anti-CdI2-type Ta2C by r2SCAN → density of states within about 0.4 eV of the Fermi level 0.228 states/eV per atom
Zr-Ag compound Zr3Ag in Pm-3n, Cd_Ag defect, 1/8 substitution by PBEsol → density of states within about 0.4 eV of the Fermi level 1.121 states/eV per atom
Ni-Pd-Au-Al compound NiPd3Au3Al in C2/c by r2SCAN (remark: doubtful: the average over energy may be far from the value at the Fermi level itself, and can even change the other way) → density of states within about 0.4 eV of the Fermi level 0.482 states/eV per atom
hafnium silicide (Hf3Si2) in P4/mbm, Pd_Si defect, doped with 4.17% palladium by PBEsol → density of states within about 0.4 eV of the Fermi level 0.669 states/eV per atom